SevenNet-0 (machine-learned potential) gives Nb_{Co} in V-Co compound VCo3 (space group Pm-3m) (1 in 24) a ΔE_sub of 0.39 eV.